Calculated properties

Within r²SCAN+U, NiZn2F6 (No. 12) is found to have an average net Bader charge per Zn atom of 1.53 e, an average net Bader charge per Ni atom of 1.52 e and an average net Bader charge per F atom of -0.76 e.
Ca2Pt2Bi (C2/c) was studied in r²SCAN, where its average net Bader charge per Ca atom equals 1.40 e, its average net Bader charge per Pt atom equals -1.25 e and its average net Bader charge per Bi atom equals -0.31 e.
Within r²SCAN, Nb5Ta7 (No. 71) is found to have an average net Bader charge per Ta atom of -0.08 e and an average net Bader charge per Nb atom of 0.11 e.
SnInLa2 (No. 38) was studied in r²SCAN, where its average net Bader charge per La atom equals 1.32 e, its average net Bader charge per In atom equals -1.17 e and its average net Bader charge per Sn atom equals -1.46 e.
Pt6Ba2SiSb (No. 12) was studied in r²SCAN, where its average net Bader charge per Ba atom equals 1.39 e, its average net Bader charge per Pt atom equals -0.76 e, its average net Bader charge per Si atom equals 1.34 e and its average net Bader charge per Sb atom equals 0.43 e.
Within r²SCAN, SnZnTi4 (No. 12) is found to have an average net Bader charge per Ti atom of 0.58 e, an average net Bader charge per Zn atom of -1.01 e and an average net Bader charge per Sn atom of -1.33 e.
Within r²SCAN+U, AmNpO3 (No. 62) is found to have an average net Bader charge per Np atom of 2.37 e, an average net Bader charge per Am atom of 1.66 e and an average net Bader charge per O atom of -1.34 e.
ZrCd3 (Pm-3m) was studied in r²SCAN, where its average net Bader charge per Zr atom equals 1.28 e and its average net Bader charge per Cd atom equals -0.43 e.
Within r²SCAN, Sn3ZnAg4Sr2 (No. 115) is found to have an average net Bader charge per Sr atom of 1.42 e, an average net Bader charge per Ag atom of -0.57 e, an average net Bader charge per Zn atom of 0.08 e and an average net Bader charge per Sn atom of -0.22 e.
ScTlGeBr6 (No. 149) was studied in r²SCAN+rVV10, where its average net Bader charge per Tl atom equals 0.73 e, its average net Bader charge per Sc atom equals 1.92 e, its average net Bader charge per Ge atom equals 1.03 e and its average net Bader charge per Br atom equals -0.61 e.
Hg3Ca5 (No. 140) was studied in r²SCAN, where its average net Bader charge per Ca atom equals 1.28 e and its average net Bader charge per Hg atom equals -2.12 e.
Within r²SCAN+U, Ga2Mn4Ca5SrO16 (No. 6) is found to have an average net Bader charge per Sr atom of 1.61 e, an average net Bader charge per Ca atom of 1.59 e, an average net Bader charge per Mn atom of 1.90 e, an average net Bader charge per Ga atom of 1.88 e and an average net Bader charge per O atom of -1.31 e.
Within r²SCAN+rVV10, Ba4AuBi2As2 (C2/m) is found to have an average net Bader charge per Ba atom of 1.29 e, an average net Bader charge per Au atom of -0.70 e, an average net Bader charge per Bi atom of -0.93 e and an average net Bader charge per As atom of -1.30 e.
MnSbTe (No. 14) was studied in r²SCAN+rVV10, where its average net Bader charge per Mn atom equals 0.81 e, its average net Bader charge per Sb atom equals -0.21 e and its average net Bader charge per Te atom equals -0.60 e.
Within r²SCAN, In5AuSr (No. 123) is found to have an average net Bader charge per Sr atom of 1.25 e, an average net Bader charge per Au atom of -1.11 e and an average net Bader charge per In atom of -0.03 e.
Within r²SCAN, Sr2Cu6Sb5 (I4/mmm) is found to have an average net Bader charge per Sr atom of 1.42 e, an average net Bader charge per Cu atom of -0.01 e and an average net Bader charge per Sb atom of -0.56 e.